compound & symmetry & method & remark & formation energy [eV/atom] \\
\hline
triclinic NbTaO$_{5}$ & P1 & PBE+rVV10L & doubtful: it includes the strain energy of another functional's geometry & -2.76 \\